DFT results

We ran PBEsol on HSE06 geometries on the Ag(Ga) defect in GaN (gallium nitride) (charge -1, spin 1/2, about C3v symmetry, nucleus: Ga with 4 N at 1.92 to 1.96 Å, 1.92 Å from the atom with the most spin, mean of 3 alike) and found that its C_Q(⁶⁹Ga) is 8.78 MHz and its spin-up minus spin-down electron count in the atom's Voronoi cell is 0.001 electrons.

When a C atom (bonded to 2 H, O and C) of intact adsorbed EtOH on hydroxylated α-Al2O3(0001) (5.1 terminal OH/nm², 5.1 bridging OH/nm²) (adsorbed at an areal density of 0.73/nm²) is calculated with PBEsol ΔSCF on r2SCAN+rVV10 geometries (remark: not checked against measurements; a bond of the surface opens), the C 1s core-electron binding-energy shift referenced to the C with 2 H, O and C neighbours in gas-phase EtOH is 0.81 eV.

We ran PBEsol on r2SCAN geometries on the recoil ejection of HfF from the surface of hydroxylated monoclinic HfO2(-111), with 2.3 terminal OH and 2.3 bridging OH per nm², then modified (OH replaced by F: 4.6 per nm²) (kick along the outward normal to the group HfF as a whole with ligands that it shared with its neighbours, which has 5 Hf-O, 1 Hf-F and 1 F-Hf bonds to the surface and whose Hf lies 1.19 Å below the highest atom, 1.31 nm² cell at 0 K) (remark: not checked against measurements) and found that its E_removal (neutral HfF to infinite separation, unrelaxed) is 21.79 eV.

When the Re(Al) defect in AlN (aluminum nitride) (M_tot = 2 μ_B at q = +2, M_tot = 1 μ_B at q = +1) is calculated with HSE06 (remark: such barriers missed their lab check, and real ones can be far lower), the Marcus electron-capture barrier, q = +2 is 2.15 eV, the classical thermal barrier for hole capture from the 1D configuration-coordinate model, starting charge state +1 is 1.04 eV and the E_b (Marcus), hole capture, q = +1 is 0.86 eV.

We ran r2SCAN on r2SCAN+rVV10 geometries on a C atom (in C5H8O2; bonded to O and 2 C, and to C of the surface) of reacted acetylacetone (enol) (turned into C6H11O2 (with CH3 from the slab, on Si)) on a-SiO2 capped with 2.1 trimethylsiloxy and 2.1 OH groups per nm² (adsorbed at an areal density of 0.69/nm²) (remark: one small patch, and a learned potential made the glass; the surface is metastable, as it has a lower form; other products may be lower) and found that its Q_Bader of C (ground state) is 0.48 e, its Bader charge of C with the core hole (hole charge included) is -0.59 e and its Bader electrons gained by the adsorbate upon core-hole creation (overestimates the charge transfer) is 0.60.

When a regular Hf-O bond near the o-Hf0.5Zr0.5O2(100)/a-SiO2 interface (0.2 Å into the orthorhombic Hf0.5Zr0.5O2 from interface 1, total charge 0, reaction: among the atoms of Hf-O + HF, a step that breaks Zr-O, Hf-O, Hf-O, Hf-O, Si-O and F-H and forms Zr-O, Hf-O, Hf-O, Si-F and O-H) is calculated with r2SCAN + transition-state theory with a kT/h prefactor (remark: one path at one site in one model; a more direct path may be much lower; an end point may not be fully relaxed; the path dips below its end; not checked against measurements), the log10 of the reverse-reaction rate per second with zero-point vibrational energy correction, 125 °C is -5.5 and the log10 of the reverse-reaction rate per second with zero-point vibrational energy correction, 400 °C is 2.2.

We ran PBEsol on the band of the Ga-O stretch of OH bonded to Ga (the lower in wavenumber of 2 such; one mode per cell) at the reacting site before the step O-H* + Si(OEt)4 → O-Si(OEt)3* + EtOH on amorphous InGaZnO4 with a surface OH density of 6.9 nm⁻² (supercell cross-section 1.2 nm²) (remark: not checked against measurements; one small patch, and a learned potential made the glass) and found that its infrared intensity per cell for polarization perpendicular to the surface is 25 km/mol.

We ran HSE06 on r2SCAN geometries on an O atom (bonded to 3 In and 1 Zn; 3.51 Å from the defect) at interstitial H (charge +1; as a hydroxyl; nearest metals Zn at 2.4 Å, In at 2.5 Å, Zn at 2.5 Å, In at 2.9 Å and Zn at 3.1 Å) in amorphous InZnO_x (In/Zn = 2/1) (remark: such values missed their lab check; a learned potential made the glass; the sign means little, as η is near 1) and found that its ¹⁷O quadrupole coupling C_Q (eQV_zz/h) is -2.37 MHz.

We ran r2SCAN on the S(Si)–Se(Si) pair in Si (silicon) (ground-state configuration in each charge state) and found that its lowest diagonal component of the elastic dipole tensor in its principal axes, for charge state +1 and a Fermi level at the valence band edge (positive if it swells the crystal) is -0.8 eV, its P_2 (principal elastic dipole components ordered P_1 ≤ P_2 ≤ P_3, positive = expansive), q = +1, E_F = E_VBM is -0.8 eV and its elastic dipole tensor, max. principal value (q = +1, E_F at VBM, > 0 for expansion) is 10.9 eV.

We ran r2SCAN+rVV10 on wurtzite-structure ZnS with 4.17% of its cation sites occupied by Mg (zero stress, one Zn46Mg2S48 SQS supercell, coherent switching path through the planar layered-hexagonal structure) (remark: this method missed its lab check; real films switch at far lower fields) and found that its intrinsic coercive field from max. dE/dP along the path, forward switching is 33.7 MV/cm and its theoretical intrinsic coercivity from the steepest slope of the polarization-reversal path, backward is 33.7 MV/cm.

When the reaction Ru(hfac)2(CO)2(g) + CH3CH(CH3)OH(g) → Ru(s) + 2 Hhfac(g) + CH3C(CH3)O(g) + 2 CO(g) (Hhfac: hexafluoroacetylacetone (enol), hfac: hexafluoroacetylacetonate) is calculated with ωB97M(2) with measured sublimation enthalpies (remark: the same calculation in ωB97M-V missed its lab check), the reaction enthalpy ΔH at T = 298 K is 2.26 eV.

When technetium on the zinc site in zincite (zinc(II) oxide) (charge +2, spin 1/2, about Cs symmetry, nucleus: Tc with 5 O at 1.84 to 2.15 Å, part of the defect and with the most spin) is calculated with PBEsol on HSE06 geometries (remark: not checked against measurements; the ground state is unsure; the sign means little, as η is near 1), the quadrupole coupling constant C_Q of ⁹⁹Tc is 62.5 MHz.